Relaxed structures from a DFT study of these cases:
- a Si vacancy with added 4 H near the interface of pseudomorphic Si0.75Ge0.25 on Si(001)
- a Si vacancy near the interface of pseudomorphic Si0.75Ge0.25 on Si(001)

They can include metastable forms and reference structures, such as a clean host or a free molecule. Learned potentials proposed many of the starting structures, and made any amorphous part.

A periodic cell (Ge30H4Si209, charge +2), relaxed in r2SCAN:
243
Lattice="12.174 0 0 0 12.174 0 0 0 32.9198" pbc="T T T"
Si 7.916 0.606 0.696
Si 11.565 1.86 0.702
Si 3.04 3.038 0.719
Si 6.682 4.293 0.698
Ge 10.345 5.482 0.723
Si 1.832 6.691 0.717
Si 5.473 7.935 0.713
Ge 9.124 9.142 0.721
Ge 0.63 10.316 0.699
Si 4.271 11.571 0.722
Ge 0.012 0.03 2.094
Si 3.659 1.22 2.085
Ge 7.309 2.448 2.088
Si 10.967 3.638 2.111
Si 2.406 4.855 2.067
Si 6.105 6.114 2.06
Si 9.75 7.314 2.124
Si 1.23 8.485 2.113
Si 4.857 9.744 2.092
Si 8.473 10.983 2.093
Ge 4.248 5.499 3.44
Si 7.91 6.712 3.44
Si 1.862 0.612 3.47
Si 5.468 1.8 3.464
Si 9.16 3.032 3.479
Si 0.602 4.277 3.462
Si 11.58 7.897 3.478
Si 3.04 9.137 3.467
Si 6.671 10.355 3.464
Ge 10.306 11.571 3.499
Si 6.086 0.004 4.839
Si 3.608 7.318 4.84
Si 7.293 8.516 4.792
Si 10.971 9.711 4.828
Si 2.464 10.973 4.824
Si 9.717 1.244 4.892
Ge 1.207 2.435 4.867
Ge 4.866 3.627 4.875
Ge 8.528 4.879 4.854
Si 0 6.077 4.856
Si 7.884 0.638 6.221
Si 10.378 5.463 6.248
Si 1.819 6.68 6.221
Ge 5.476 7.879 6.2
Ge 9.132 9.079 6.199
Ge 0.616 10.365 6.218
Si 4.258 11.613 6.197
Si 11.531 1.824 6.265
Si 3.026 3.047 6.278
Si 6.703 4.25 6.259
Si 12.168 0.024 7.632
Si 3.651 1.221 7.611
Si 7.298 2.435 7.615
Si 10.952 3.646 7.632
Si 2.422 4.872 7.617
Si 6.073 6.047 7.621
Si 9.717 7.246 7.613
Si 1.203 8.495 7.575
Ge 4.877 9.779 7.589
Ge 8.534 10.972 7.606
Si 1.826 0.625 8.977
Si 5.469 1.848 8.971
Si 9.121 3.023 8.988
Si 0.607 4.26 8.992
Si 4.253 5.437 8.98
Si 7.898 6.643 8.966
Ge 11.549 7.91 8.992
Ge 3.001 9.14 8.986
Si 6.702 10.347 8.987
Si 10.37 11.569 9.011
Si 1.245 2.444 10.347
Si 8.479 4.836 10.342
Ge 6.108 0.016 10.358
Si 9.726 1.202 10.354
Si 4.856 3.634 10.373
Si 0.019 6.07 10.371
Ge 3.651 7.263 10.389
Ge 7.308 8.498 10.363
Si 10.945 9.754 10.396
Si 2.368 10.979 10.355
Ge 11.584 1.787 11.73
Si 3.035 3.039 11.749
Si 6.68 4.245 11.735
Ge 10.314 5.499 11.717
Ge 4.205 11.574 11.741
Si 7.94 0.61 11.764
Si 1.804 6.665 11.773
Si 5.487 7.866 11.774
Si 9.128 9.152 11.763
Si 0.598 10.336 11.751
Si 3.602 1.221 13.141
Si 7.311 2.432 13.095
Si 2.441 4.853 13.128
Si 6.09 6.056 13.131
Si 9.687 7.325 13.117
Si 1.229 8.515 13.099
Si 8.518 10.959 13.136
Si -0.001 12.123 13.146
Ge 10.947 3.647 13.154
Ge 4.866 9.71 13.152
Si 1.806 0.556 14.513
Ge 5.473 1.814 14.502
Si 9.081 3.044 14.499
Si 0.643 4.242 14.495
Si 4.262 5.458 14.499
Si 7.895 6.692 14.503
Ge 11.546 7.936 14.482
Si 3.002 9.095 14.53
Si 6.707 10.354 14.524
Si 10.342 11.547 14.5
Ge 9.71 1.209 15.892
Ge 1.221 2.408 15.902
Si 4.879 3.665 15.89
Si 8.49 4.854 15.853
Ge 0.002 6.058 15.886
Si 3.67 7.289 15.865
Si 7.288 8.521 15.864
Si 10.925 9.75 15.893
Si 2.431 10.917 15.898
Si 6.079 12.145 15.905
Si 10.301 5.423 17.22
Si 5.472 7.91 17.249
Si 9.091 9.139 17.236
Si 7.874 0.59 17.29
Si 11.55 1.816 17.296
Si 3.091 3.024 17.259
Si 6.695 4.265 17.256
Si 1.859 6.651 17.266
Si 0.555 10.35 17.285
Si 4.244 11.548 17.264
Si 9.651 7.254 18.511
Si 1.441 8.564 18.502
Si 3.668 1.206 18.633
Si 7.294 2.439 18.628
Si 10.927 3.649 18.63
Si 2.486 4.835 18.625
Si 6.084 6.09 18.617
Si 4.882 9.736 18.618
Si 8.51 10.946 18.639
Si 12.169 0.003 18.662
H 10.859 7.611 19.289
Si 0.649 4.158 19.94
Si 1.845 0.597 19.996
Si 5.484 1.824 20.002
Si 9.117 3.043 20.001
Si 4.282 5.474 20.004
Si 7.895 6.722 19.985
Si 3.073 9.14 20.049
Si 6.69 10.355 20.01
Si 10.325 11.594 20.007
H 0.447 7.247 20.139
H 11.388 8.734 20.628
Si 0.448 6.115 21.156
Si 8.453 4.871 21.326
Si 6.092 0.009 21.371
Si 9.723 1.236 21.372
Si 1.242 2.4 21.378
Si 4.87 3.647 21.364
Si 3.718 7.304 21.378
Si 7.322 8.542 21.366
Si 2.449 10.974 21.385
Si 10.953 9.872 21.466
H 11.127 6.213 21.732
Si 7.91 0.621 22.738
Si 11.567 1.831 22.715
Si 3.055 3.048 22.736
Si 6.671 4.264 22.749
Si 5.518 7.935 22.748
Si 4.275 11.58 22.739
Si 1.938 6.726 22.816
Si 9.115 9.176 22.751
Si 0.634 10.41 22.775
Si 10.109 5.47 22.863
Si 0.015 0.047 24.132
Si 3.665 1.23 24.104
Si 7.31 2.446 24.097
Si 11.005 3.664 24.083
Si 2.473 4.856 24.128
Si 6.093 6.101 24.105
Si 9.716 7.38 24.147
Si 1.218 8.562 24.112
Si 4.878 9.756 24.102
Si 8.514 10.988 24.12
Si 9.137 3.073 25.446
Si 1.843 0.644 25.478
Si 5.487 1.842 25.466
Si 0.628 4.292 25.473
Si 4.283 5.491 25.483
Si 7.895 6.708 25.491
Si 11.579 7.932 25.478
Si 3.054 9.15 25.468
Si 6.692 10.369 25.474
Si 10.353 11.589 25.467
Si 6.087 0.019 26.831
Si 9.752 1.246 26.821
Si 1.229 2.462 26.836
Si 4.886 3.662 26.833
Si 8.532 4.881 26.83
Si 0.005 6.106 26.837
Si 3.657 7.322 26.826
Si 7.303 8.547 26.836
Si 10.961 9.764 26.829
Si 2.442 10.979 26.826
Si 7.917 0.632 28.178
Si 11.574 1.849 28.189
Si 3.056 3.068 28.192
Si 6.705 4.268 28.193
Si 10.352 5.489 28.191
Si 1.836 6.715 28.189
Si 5.479 7.925 28.188
Si 9.136 9.148 28.187
Si 0.618 10.366 28.184
Si 4.263 11.584 28.19
Si 0.008 0.017 29.541
Si 3.654 1.236 29.55
Si 2.443 4.89 29.548
Si 6.086 6.097 29.543
Si 9.738 7.316 29.542
Si 1.224 8.54 29.545
Si 4.874 9.752 29.541
Si 8.528 10.979 29.541
Si 7.306 2.443 29.553
Si 10.961 3.667 29.556
Si 1.83 0.621 30.907
Si 5.478 1.838 30.915
Si 9.13 3.05 30.909
Si 0.62 4.276 30.907
Si 4.263 5.492 30.913
Si 7.908 6.708 30.898
Si 11.568 7.919 30.892
Si 3.056 9.137 30.904
Si 6.698 10.364 30.897
Si 10.356 11.585 30.898
Si 10.955 9.746 32.232
Si 6.088 0.006 32.269
Si 9.745 1.226 32.272
Si 1.221 2.446 32.267
Si 4.859 3.663 32.275
Si 8.498 4.876 32.25
Si 0.021 6.107 32.258
Si 3.653 7.315 32.278
Si 7.28 8.528 32.251
Si 2.473 10.971 32.252

A periodic cell (Ge30H4Si209, charge +2), relaxed in r2SCAN:
243
Lattice="12.174 0 0 0 12.174 0 0 0 32.9198" pbc="T T T"
Si 7.918 0.596 0.691
Si 11.567 1.851 0.697
Si 3.042 3.031 0.716
Si 6.684 4.284 0.695
Ge 10.348 5.472 0.717
Si 1.833 6.682 0.711
Si 5.472 7.923 0.711
Ge 9.125 9.131 0.716
Ge 0.632 10.306 0.693
Si 4.272 11.562 0.719
Ge 0.011 0.026 2.09
Si 3.658 1.216 2.083
Ge 7.309 2.444 2.086
Si 10.967 3.635 2.108
Si 2.406 4.852 2.065
Si 6.104 6.109 2.061
Si 9.75 7.309 2.121
Si 1.229 8.48 2.109
Si 4.856 9.738 2.09
Si 8.471 10.978 2.089
Ge 4.254 5.492 3.44
Si 7.917 6.706 3.439
Si 1.867 0.604 3.466
Si 5.473 1.793 3.461
Si 9.166 3.025 3.475
Si 0.608 4.271 3.46
Si 11.585 7.889 3.474
Si 3.043 9.131 3.465
Si 6.674 10.349 3.46
Ge 10.311 11.562 3.493
Si 6.087 0.002 4.84
Si 3.61 7.318 4.841
Si 7.295 8.518 4.792
Si 10.972 9.708 4.827
Si 2.463 10.97 4.824
Si 9.719 1.242 4.891
Ge 1.208 2.432 4.866
Ge 4.868 3.626 4.876
Ge 8.532 4.878 4.853
Si 0.005 6.077 4.857
Si 7.892 0.633 6.218
Si 10.387 5.458 6.247
Si 1.828 6.677 6.224
Ge 5.486 7.876 6.199
Ge 9.142 9.074 6.2
Ge 0.623 10.359 6.219
Si 4.264 11.607 6.197
Si 11.538 1.818 6.263
Si 3.034 3.041 6.278
Si 6.712 4.246 6.258
Si 12.171 0.023 7.635
Si 3.655 1.22 7.615
Si 7.305 2.437 7.617
Si 10.959 3.647 7.633
Si 2.428 4.873 7.62
Si 6.081 6.051 7.621
Si 9.722 7.247 7.615
Si 1.207 8.497 7.581
Ge 4.878 9.78 7.594
Ge 8.538 10.974 7.61
Si 1.835 0.619 8.979
Si 5.481 1.844 8.97
Si 9.133 3.02 8.988
Si 0.617 4.256 8.994
Si 4.267 5.436 8.978
Si 7.911 6.638 8.969
Ge 11.561 7.904 8.998
Ge 3.013 9.134 8.995
Si 6.716 10.34 8.989
Si 10.382 11.564 9.017
Si 8.492 4.836 10.346
Ge 6.113 0.016 10.362
Si 9.731 1.206 10.36
Si 1.252 2.445 10.351
Si 4.87 3.641 10.37
Si 0.027 6.069 10.38
Ge 3.659 7.262 10.401
Ge 7.316 8.497 10.369
Si 10.952 9.754 10.405
Si 2.374 10.982 10.365
Ge 11.596 1.784 11.735
Si 3.052 3.048 11.741
Si 6.697 4.24 11.735
Ge 10.328 5.494 11.728
Ge 4.224 11.569 11.745
Si 7.953 0.606 11.769
Si 1.815 6.662 11.784
Si 5.505 7.861 11.78
Si 9.143 9.145 11.771
Si 0.612 10.331 11.76
Si 3.617 1.242 13.128
Si 7.315 2.432 13.104
Si 2.449 4.855 13.139
Si 6.105 6.049 13.137
Si 9.699 7.326 13.133
Si 1.241 8.517 13.117
Si 8.529 10.96 13.143
Ge 10.956 3.648 13.168
Ge 4.873 9.707 13.16
Si 0.01 12.129 13.154
Si 1.841 0.577 14.492
Ge 5.483 1.815 14.514
Si 9.091 3.037 14.509
Si 0.653 4.245 14.513
Si 4.283 5.456 14.5
Si 7.91 6.686 14.513
Ge 11.561 7.93 14.496
Si 3.028 9.095 14.538
Si 6.723 10.35 14.525
Si 10.36 11.539 14.51
Ge 9.721 1.207 15.903
Ge 1.229 2.41 15.911
Si 4.87 3.667 15.909
Si 8.498 4.85 15.87
Ge 0.015 6.064 15.917
Si 3.681 7.273 15.871
Si 7.299 8.523 15.872
Si 10.952 9.757 15.912
Si 2.45 10.957 15.867
Si 6.089 12.143 15.912
Si 10.309 5.416 17.244
Si 9.109 9.135 17.237
Si 0.633 10.378 17.23
Si 7.888 0.583 17.297
Si 11.563 1.814 17.308
Si 3.08 3.037 17.293
Si 6.696 4.257 17.267
Si 1.899 6.669 17.26
Si 5.49 7.906 17.255
Si 4.265 11.545 17.264
Si 9.585 7.239 18.519
Si 1.383 8.573 18.517
Si 3.667 1.2 18.638
Si 7.294 2.432 18.638
Si 6.057 6.075 18.635
Si 4.902 9.736 18.635
Si 8.529 10.943 18.65
Si 10.939 3.641 18.655
Si 2.435 4.852 18.655
Si 0.011 12.163 18.65
H 0.236 8.187 19.347
H 10.739 7.593 19.355
Si 1.848 0.583 20.004
Si 5.485 1.815 20.01
Si 9.115 3.048 20.011
Si 0.619 4.204 20.007
Si 4.256 5.459 20.012
Si 7.867 6.683 20.004
Si 3.099 9.13 20.008
Si 6.713 10.345 20.009
Si 10.344 11.601 20.009
H 11.86 7.065 20.64
H 11.288 8.745 20.642
Si 9.728 1.238 21.373
Si 1.228 2.396 21.369
Si 4.871 3.641 21.374
Si 8.513 4.873 21.368
Si 3.656 7.29 21.37
Si 7.302 8.521 21.373
Si 2.445 10.942 21.371
Si 6.092 12.169 21.372
Si 0.055 5.926 21.489
Si 10.908 9.884 21.489
Si 7.916 0.603 22.74
Si 11.569 1.819 22.736
Si 3.049 3.034 22.736
Si 6.7 4.254 22.736
Si 5.482 7.905 22.734
Si 4.269 11.559 22.735
Si 10.333 5.443 22.767
Si 1.863 6.673 22.772
Si 9.102 9.139 22.772
Si 0.632 10.372 22.77
Si 0.011 0.015 24.122
Si 3.654 1.212 24.098
Si 7.304 2.43 24.099
Si 10.947 3.628 24.12
Si 2.459 4.853 24.122
Si 6.09 6.082 24.097
Si 9.742 7.301 24.1
Si 1.215 8.516 24.1
Si 4.868 9.734 24.096
Si 8.5 10.962 24.125
Si 1.837 0.621 25.474
Si 5.482 1.821 25.46
Si 9.128 3.023 25.475
Si 0.614 4.257 25.463
Si 4.281 5.468 25.474
Si 7.92 6.688 25.458
Si 11.569 7.909 25.462
Si 3.045 9.128 25.457
Si 6.683 10.347 25.475
Si 10.35 11.562 25.465
Si 6.076 0.001 26.829
Si 9.736 1.207 26.836
Si 1.222 2.443 26.832
Si 4.879 3.645 26.828
Si 8.52 4.862 26.821
Si 0 6.085 26.821
Si 3.653 7.304 26.816
Si 7.304 8.517 26.819
Si 10.956 9.737 26.821
Si 2.435 10.958 26.819
Si 7.909 0.6 28.187
Si 11.571 1.827 28.186
Si 3.053 3.048 28.187
Si 6.703 4.252 28.187
Si 10.35 5.471 28.179
Si 1.832 6.696 28.177
Si 5.482 7.907 28.175
Si 9.132 9.128 28.179
Si 0.613 10.347 28.177
Si 4.256 11.566 28.187
Si 0.005 0.001 29.539
Si 3.649 1.222 29.547
Si 7.301 2.429 29.548
Si 10.956 3.653 29.548
Si 2.438 4.877 29.54
Si 6.079 6.083 29.537
Si 9.733 7.3 29.533
Si 1.22 8.525 29.536
Si 4.871 9.735 29.533
Si 8.518 10.954 29.544
Si 1.83 0.608 30.904
Si 5.478 1.825 30.911
Si 9.13 3.037 30.903
Si 0.62 4.263 30.898
Si 4.261 5.479 30.907
Si 7.907 6.694 30.891
Si 11.568 7.906 30.884
Si 3.056 9.123 30.895
Si 6.693 10.345 30.898
Si 10.354 11.57 30.892
Si 8.494 4.867 32.245
Si 7.273 8.514 32.249
Si 10.951 9.736 32.227
Si 2.471 10.961 32.247
Si 9.742 1.217 32.267
Si 1.219 2.44 32.262
Si 4.856 3.655 32.271
Si 0.017 6.098 32.251
Si 3.649 7.305 32.272
Si 6.085 12.171 32.266

A periodic cell (Ge30H4Si209), relaxed in HSE06:
243
Lattice="12.174 0 0 0 12.174 0 0 0 32.9198" pbc="T T T"
Si 7.915 0.599 0.689
Si 11.563 1.855 0.695
Si 3.037 3.031 0.713
Si 6.679 4.289 0.691
Ge 10.343 5.475 0.717
Si 1.829 6.684 0.711
Si 5.469 7.927 0.71
Ge 9.12 9.135 0.716
Ge 0.63 10.307 0.693
Si 4.27 11.565 0.718
Ge 0.013 0.025 2.088
Si 3.659 1.215 2.081
Ge 7.31 2.445 2.083
Si 10.969 3.633 2.107
Si 2.405 4.85 2.061
Si 6.106 6.11 2.055
Si 9.752 7.31 2.122
Si 1.231 8.478 2.11
Si 4.856 9.739 2.089
Si 8.47 10.98 2.089
Ge 4.248 5.497 3.437
Si 7.911 6.711 3.435
Si 1.865 0.61 3.467
Si 5.469 1.796 3.46
Si 9.164 3.03 3.477
Si 0.602 4.276 3.459
Si 11.582 7.893 3.476
Si 3.04 9.136 3.466
Si 6.669 10.354 3.461
Ge 10.305 11.569 3.497
Si 6.088 0.003 4.837
Si 3.61 7.319 4.838
Si 7.295 8.517 4.786
Si 10.975 9.708 4.826
Si 2.468 10.975 4.822
Si 9.719 1.246 4.894
Ge 1.209 2.435 4.868
Ge 4.869 3.626 4.876
Ge 8.533 4.88 4.852
Si 0.005 6.077 4.855
Si 7.886 0.642 6.22
Si 10.385 5.464 6.25
Si 1.822 6.682 6.222
Ge 5.48 7.883 6.2
Ge 9.136 9.078 6.199
Ge 0.621 10.369 6.22
Si 4.261 11.618 6.196
Si 11.533 1.826 6.268
Si 3.029 3.05 6.283
Si 6.708 4.253 6.261
Si 12.172 0.03 7.639
Si 3.656 1.225 7.615
Si 7.304 2.44 7.616
Si 10.96 3.651 7.635
Si 2.428 4.878 7.62
Si 6.081 6.052 7.62
Si 9.723 7.246 7.615
Si 1.208 8.498 7.578
Ge 4.881 9.786 7.593
Ge 8.541 10.977 7.608
Si 1.832 0.633 8.981
Si 5.477 1.855 8.972
Si 9.127 3.029 8.989
Si 0.614 4.267 8.996
Si 4.262 5.445 8.98
Si 7.905 6.646 8.968
Ge 11.555 7.915 8.999
Ge 3.004 9.144 8.995
Si 6.711 10.353 8.992
Si 10.377 11.575 9.02
Si 8.489 4.84 10.344
Ge 6.116 0.025 10.365
Si 9.732 1.212 10.36
Si 1.255 2.454 10.351
Si 4.868 3.648 10.37
Si 0.027 6.076 10.38
Ge 3.659 7.267 10.401
Ge 7.316 8.502 10.368
Si 10.952 9.763 10.407
Si 2.37 10.99 10.363
Ge 11.591 1.796 11.737
Si 3.047 3.062 11.745
Si 6.692 4.252 11.737
Ge 10.319 5.507 11.728
Ge 4.215 11.584 11.747
Si 7.95 0.622 11.774
Si 1.809 6.673 11.788
Si 5.5 7.872 11.785
Si 9.136 9.161 11.773
Si 0.606 10.344 11.763
Si 3.614 1.252 13.13
Si 7.317 2.445 13.108
Si 2.449 4.864 13.142
Si 6.104 6.056 13.139
Si 9.695 7.337 13.133
Si 1.24 8.526 13.116
Si 8.529 10.971 13.145
Ge 10.957 3.657 13.17
Ge 4.871 9.716 13.164
Si 0.01 12.135 13.156
Si 1.833 0.589 14.495
Ge 5.476 1.831 14.518
Si 9.085 3.056 14.515
Si 0.649 4.259 14.517
Si 4.278 5.47 14.503
Si 7.904 6.7 14.516
Ge 11.554 7.947 14.499
Si 3.02 9.107 14.542
Si 6.718 10.366 14.529
Si 10.353 11.554 14.511
Ge 9.718 1.218 15.906
Ge 1.229 2.419 15.915
Si 4.869 3.68 15.915
Si 8.496 4.864 15.876
Ge 0.016 6.076 15.921
Si 3.68 7.283 15.873
Si 7.295 8.534 15.873
Si 10.949 9.77 15.915
Si 2.446 10.966 15.87
Si 6.087 12.154 15.916
Si 9.1 9.149 17.238
Si 0.626 10.393 17.234
Si 7.879 0.597 17.302
Si 11.556 1.828 17.314
Si 3.076 3.052 17.298
Si 6.691 4.273 17.273
Si 10.305 5.43 17.251
Si 1.898 6.683 17.265
Si 5.484 7.919 17.257
Si 4.257 11.557 17.265
Si 9.579 7.252 18.522
Si 1.384 8.585 18.52
Si 3.666 1.21 18.641
Si 7.292 2.443 18.642
Si 6.053 6.087 18.639
Si 4.901 9.747 18.635
Si 0.009 0 18.654
Si 10.937 3.651 18.661
Si 2.435 4.862 18.661
Si 8.525 10.954 18.652
H 10.729 7.619 19.361
H 0.241 8.194 19.357
Si 1.843 0.594 20.006
Si 5.479 1.826 20.012
Si 9.108 3.06 20.015
Si 0.615 4.213 20.012
Si 4.25 5.47 20.016
Si 7.859 6.695 20.008
Si 3.097 9.143 20.01
Si 6.707 10.356 20.011
Si 10.336 11.614 20.01
H 11.851 7.072 20.646
H 11.278 8.759 20.64
Si 6.09 0.003 21.374
Si 9.725 1.248 21.376
Si 1.228 2.403 21.373
Si 4.87 3.649 21.377
Si 8.511 4.883 21.372
Si 3.654 7.299 21.373
Si 7.298 8.531 21.376
Si 2.444 10.951 21.373
Si 0.053 5.932 21.494
Si 10.903 9.896 21.492
Si 7.91 0.61 22.741
Si 11.564 1.826 22.737
Si 3.044 3.042 22.737
Si 6.694 4.262 22.738
Si 5.476 7.914 22.737
Si 4.264 11.568 22.736
Si 10.327 5.449 22.771
Si 1.86 6.681 22.775
Si 9.096 9.148 22.775
Si 0.627 10.38 22.771
Si 0.008 0.021 24.123
Si 3.653 1.219 24.099
Si 7.303 2.435 24.1
Si 10.945 3.633 24.123
Si 2.458 4.858 24.124
Si 6.088 6.088 24.099
Si 9.74 7.306 24.102
Si 1.214 8.522 24.102
Si 4.866 9.741 24.097
Si 8.497 10.969 24.127
Si 1.832 0.627 25.474
Si 5.477 1.826 25.46
Si 9.123 3.027 25.475
Si 0.61 4.263 25.463
Si 4.277 5.473 25.474
Si 7.915 6.694 25.459
Si 11.564 7.914 25.463
Si 3.041 9.134 25.457
Si 6.677 10.353 25.476
Si 10.345 11.568 25.466
Si 6.074 0.004 26.83
Si 9.735 1.21 26.837
Si 1.221 2.447 26.833
Si 4.878 3.648 26.828
Si 8.519 4.865 26.821
Si -0.001 6.088 26.822
Si 3.652 7.307 26.815
Si 7.303 8.52 26.819
Si 10.955 9.74 26.822
Si 2.434 10.962 26.819
Si 7.904 0.604 28.187
Si 11.567 1.831 28.186
Si 3.049 3.051 28.187
Si 6.698 4.255 28.187
Si 10.345 5.474 28.178
Si 1.828 6.7 28.176
Si 5.478 7.91 28.174
Si 9.128 9.132 28.179
Si 0.61 10.351 28.176
Si 4.252 11.57 28.187
Si 0.005 0.002 29.537
Si 3.649 1.224 29.547
Si 7.3 2.429 29.547
Si 10.956 3.655 29.547
Si 2.438 4.879 29.539
Si 6.078 6.084 29.536
Si 9.733 7.3 29.532
Si 1.221 8.526 29.535
Si 4.872 9.736 29.531
Si 8.518 10.955 29.543
Si 1.826 0.61 30.903
Si 5.473 1.827 30.911
Si 9.126 3.039 30.901
Si 0.616 4.266 30.897
Si 4.256 5.482 30.907
Si 7.902 6.697 30.888
Si 11.563 7.908 30.881
Si 3.053 9.125 30.894
Si 6.689 10.348 30.896
Si 10.351 11.573 30.891
Si 8.494 4.867 32.241
Si 0.019 6.099 32.248
Si 7.273 8.514 32.247
Si 10.953 9.735 32.222
Si 2.475 10.96 32.244
Si 9.744 1.217 32.264
Si 1.218 2.439 32.259
Si 4.855 3.655 32.269
Si 3.649 7.306 32.272
Si 6.086 12.17 32.264
